bond-breaking step CH₃CH(CH₃)OH* → CH₃C(CH₃)OH* + hydrogen adatom on ruthenium (0001) with a preadsorbed CH₂CHCHCH₂ density of 2.0 nm⁻², supercell area of 1.02 nm² by harmonic transition-state theory on RPBE//rev-vdW-DF2 (remark: may be too fast, as any rise to the separated fragments isn't counted; the reactant is unbound in this method, so this means little) → log10 of the rate constant of the forward reaction in s⁻¹ at 200 °C -0.6, log10 of the rate constant of the forward reaction in s⁻¹ at 300 °C 1.6, log10 of the rate constant of the forward reaction in s⁻¹ at 400 °C 3.3
gas-phase abstraction reaction of B(CH₃)₃ with NH₂ to give B(CH₂)(CH₃)₂ and NH₃ by CCSD(T)//ωB97X-D3(BJ) → heat of reaction ΔH at 298 K -46.3 kJ/mol
monoclinic ZrO2 [P21/c], Mg on Zr's site next to Y on Zr's site, charge 0, spin 1/2, about C1 symmetry by hybrid DFT (HSE06) → total magnesium spin population 0.00 electrons, total oxygen spin population 1.01 electrons, total yttrium spin population 0.00 electrons, total zirconium spin population -0.01 electrons
third intermediate in the aqueous cleavage of the Ti-N bond of TiF3-NHTi(OH)3 (a cluster model of the oxidised surface of a nitride of Ti) by H2O2 (keeping its O-O bond), 3 further explicit waters, etchant at 1 mol/L, a path on which the metal first binds the new group; at this point: with the bond whole and a new group other than water on the metal by ωB97M-V/SMD//B3LYP-D4 → Wiberg bond index of the Ti–N bond to the leaving group 0.42, partial charge on the central Ti from IAO population analysis 1.58 e, partial charge on the leaving nitrogen from intrinsic atomic orbital analysis -0.92 e
a-GaZnO (Ga:Zn = 1:2), Zn atom (bonded to 4 O; 3.46 Å from the defect) at an O vacancy (charge +2; the missing O was bonded to 2 Ga and 2 Zn; nearest metals Zn at 2.1 Å, Ga at 2.5 Å, Ga at 2.6 Å, Ga at 2.6 Å and Zn at 2.7 Å) by HSE06 on r2SCAN geometries (remark: such values missed their lab check; a learned potential made the glass) → nuclear quadrupole coupling constant C_Q of ⁶⁷Zn 33.6 MHz
near-interface V_Al, SiO₂ on the polar faces of Al₀.₂₅Ga₀.₇₅N, Al₀.₂₅Ga₀.₇₅N side of interface 1 (metal face (0001), against SiO₂), 3.1 Å deep, coordinated by 4 N by DFT (r2SCAN) (remark: one site in one model; the defect moves or rebonds away from this site; not converged with the cell's size; an unsure charge correction; the same calculation in HSE06 missed its lab check) → effective correlation energy U (negative for negative-U behavior), charge state +3 0.98 eV
bare Ir(111), ordered monolayer of the amine C10H6F17N (R-NH2 → RNH2*, R = 1H,1H,2H,2H-perfluorodecyl), 3.14 molecules per nm², 2 per cell by r2SCAN+rVV10 on rev-vdW-DF2 geometries (remark: this kind of calculation missed its lab check; such changes were mostly too negative) → overlayer-induced change in work function ΔW -1.71 eV
CH₃C(O)CHC(CH₂)O(ads) → CH₃C(O)CHCCH₂(ads) + O(ads) on Si-terminated PtSi(011), axes b < a < c, at an Si precoverage of 15.8 nm⁻², supercell area of 1.58 nm² by RPBE//rev-vdW-DF2 (remark: the surface itself rearranges; the layer rearranges into a higher form than its reference, and a lower one may exist; the search may have missed a lower arrangement of the layer; the barrier may be too low, as DFT didn't follow the whole path) → reaction barrier measured from the adsorbed reactant 0.57 eV, reverse reaction barrier with respect to separately adsorbed products 0.99 eV
V_O centre in the near-interface region of the SiO₂/4H-SiC(1-100) system, 1.3 Å into the amorphous SiO2 from interface 1, at a site bonded to 2 Si, Fermi level at the VBM of 4H-SiC, against O2 molecules by HISS (remark: one site in one model; not converged with the cell's size; not checked against measurements) → formation energy (q = +1) 6.09 eV
ordered Hf₀.₅Zr₀.₅O₂ [Pc], nitrogen on the oxygen site (N(O)), O position, neighbour shell 2 Hf + 1 Zr averaging 2.11 Å, spin moment 1 μB at q = 0, 0 μB at q = -1, metastable at q = -1 by hybrid DFT (HSE06) (remark: one charge is never the lowest (negative U); the host also self-traps holes; from an extrapolated curve; such barriers missed their lab check, and real ones can be far lower) → classical barrier to hole trapping by the defect in charge state -1, from configuration-coordinate curves 0.26 eV
GaP (gallium phosphide), complex formed by nitrogen on the phosphorus site and a vacant gallium site (N(P)–Va(Ga)), most stable geometry for each charge state by hybrid DFT (HSE06) (remark: not checked against measurements) → trace of the relaxation volume tensor for q = -2, EF at the VBM -23.3 Å³, relaxation volume at charge -2, Fermi level at the bottom of the conduction band -17.0 Å³, biaxial strain coefficient of the defect formation energy ((001) plane, tensile positive), lowest value over all orientations, charge state -2, Fermi energy at the valence-band edge 121 meV/%, maximum dE_f/dε over defect orientations for biaxial tensile strain in the (001) plane, q = -2, EF at the VBM 158 meV/%, minimum ∂E_form/∂ε over orientations, uniaxial tension along [110] with lateral relaxation, charge state -2, Fermi level at Ev 31 meV/%, strain coefficient of the formation energy (tension positive) for uniaxial loading along [110] with free lateral relaxation, most positive over orientations, charge -2, Fermi level at EV 123 meV/%
gaseous Ga(NH3), name: amminegallium by G0W0@ωB97X-D3(BJ)//ωB97X-D3(BJ) (remark: not checked against measurements) → binding energy of occupied level 7 counted down from the HOMO, degenerate levels counted once 25.0 eV, binding energy of occupied level 8 counted down from the HOMO, degenerate levels counted once 28.7 eV
H/Si₀.₅Ge₀.₅(100)-(2×1) (1 H per dimer atom) + HCl (2.4 nm⁻²), recoil ejection of GeH2 from the surface, surface-normal impulse toward the vacuum on all of GeH₂, linked to the slab by 2 Ge–Si bonds, its Ge located 3.18 Å below the uppermost atom, 1.22 nm² cell at 0 K by DFT (r2SCAN) (remark: Bader's method divides the host's own bonds unreliably) → net atomic charge from Bader analysis of the Ge atom about to be kicked 0.35 e, pre-recoil average Bader net charge of the silicon atoms bonded to it 0.18 e
4H-silicon carbide, complex formed by oxygen on the carbon site and sulfur on the carbon site (O(C)–S(C)), 4H polytype, charge +1, spin 1/2, on the hexagonal site of C and the hexagonal site of C, about C1 symmetry, nucleus: C with 4 Si at 1.88 to 1.89 Å, 4.73 Å from the atom with the most spin by hybrid DFT (HSE06) (remark: probably depends on the cell's size; sensitive to the k-mesh) → N↑ − N↓ in the atom's Voronoi cell 0.011 electrons, s contribution to the site's PAW-sphere spin magnetisation 0.005 electrons
amorphous Si3N4 with 4.3 F and 4.3 NH per nm², etch step (*N)2(*NH)SiF + HF(g) + HF(g) → (*N)(*NH)SiF2 + *NH + HF(g) (HF breaking the Si-N back bond (to *N), with a second HF as the proton's relay), at the Si that starts bonded to F at 1.59, N at 1.69, N at 1.80 and N at 1.84 Å, whose 1.80 Å bond breaks, 1.16 nm² cell by transition-state theory on HSE06-D3(BJ)//r2SCAN+rVV10 (remark: r2SCAN+rVV10 missed its lab check on barriers; its edge-sharing tetrahedra may be unusually reactive; one patch of a glass that a learned potential made; one site of one small amorphous model; the surface is metastable, as it has a lower form) → log10 of the rate constant in s⁻¹ for passage from the adsorbed state through the TS at 25 °C -11.5, log10 of the rate constant in s⁻¹ for passage from the adsorbed state through the TS at 250 °C -1.7, log10 of the rate constant in s⁻¹ for passage from the adsorbed state through the TS at 600 °C 3.5
gaseous Ta(CH3CH2O)(CH3)3Cl by ωB97X-D3(BJ) → total dipole moment 4.62 D
surface reaction CH₃CH(CH₃)NCCH₂_ads → CH₃C(CH₃)NCCH₂_ads + H_ads on NiSi(010) terminated by both Ni and Si atoms (axis convention b < a < c) by r2SCAN+rVV10//rev-vdW-DF2 (remark: the same calculation in rev-vdW-DF2 missed its lab check) → reaction barrier measured from the adsorbed reactant 0.91 eV, transition-state level on the energy profile, with the gas-phase reactant as zero -2.41 eV
hydroxylated α-Al2O3(0001), with 15.3 bridging OH per nm², band of the O-H stretch of hydrogen-bonded OH bonded to two Al (one mode per cell) at the reacting site after the step O-H* + O-Hf(OH)3* → (O)2Hf(OH)2* + H2O (earlier: HfCl4 binds at O-H and loses Cl as HCl, then H2O replaces the grafted group's Cl with OH, releasing HCl (three times)), 1.4 nm² cell by DFT (PBEsol) (remark: not checked against measurements; the product may have lower forms) → infrared intensity per cell for polarization perpendicular to the surface 0.1 km/mol
gaseous SiF2ClBr, name: bromochlorodifluorosilane by G0W0@ωB97X-D3(BJ)//ωB97X-D3(BJ) → binding energy of occupied level 7 counted down from the HOMO, degenerate levels counted once 16.7 eV, binding energy of occupied level 8 counted down from the HOMO, degenerate levels counted once 17.6 eV, binding energy of occupied level 9 counted down from the HOMO, degenerate levels counted once 18.4 eV
amorphous In-Ga-Zn oxide (In:Ga:Zn = 2:1:1), Zn atom (bonded to 4 O; 3.89 Å from the defect) at an O vacancy (charge +2; the missing O was bonded to 1 In, 2 Ga and 1 Zn; nearest metals Ga at 2.1 Å, Ga at 2.3 Å, In at 2.7 Å, Ga at 3.0 Å and Zn at 3.0 Å) by LAK on r2SCAN geometries (remark: such values missed their lab check; a learned potential made the glass; includes a lasting rearrangement of the glass) → nuclear quadrupole coupling constant C_Q of ⁶⁷Zn 21.0 MHz
amorphous oxide with a metal composition of In:Ga:Zn = 2:1:2, O atom (bonded to 2 In and 1 Zn at 1.93 to 2.20 Å), quenched, defect-free, sample ID 6 by HSE06 on r2SCAN geometries (remark: such values missed their lab check; a learned potential made the glass) → nuclear quadrupole coupling constant C_Q of ¹⁷O 5.95 MHz
Ta₄N₅ [I4/m], bound C–vacancy pair, with the vacancy on the N site,, lowest-energy N site, C with 5 Ta neighbours, incl. vacancy formation energy, C from CH₄ with H₂ as by-product, μ(N) from elemental N by RPBE on rescaled r2SCAN geometries (remark: not checked against measurements) → solution energy without ZPE correction 2.31 eV, impurity solution energy after r2SCAN zero-point correction 1.79 eV
reactant complex of the gas-phase ligand exchange Ti(CH3)2Cp2 + AlH3 → TiH(CH3)2Cp + AlH2Cp, multiplicity = 1 by PW6B95-D3(BJ)//ωB97X-D3(BJ) (remark: not checked against measurements) → enthalpy minus the summed enthalpies of the isolated reactants, all at 298 K -58.7 kJ/mol
CH₃* on Si-terminated C54-TiSi₂(111) with 4.4 preadsorbed CH₃CH(CH₃)O* per nm², supercell area of 1.36 nm² by RPBE//rev-vdW-DF2 (remark: the same calculation in rev-vdW-DF2 missed its lab check on clean surfaces; the surface itself rearranges; the layer rearranges into a higher form than its reference, and a lower one may exist; an adsorbed state may be short-lived; the layer has a lower arrangement that the search missed; the search may have missed a lower arrangement of the layer) → Ead (negative = bound) -0.67 eV, adsorption energy relative to that on the clean surface (positive = destabilized) 1.05 eV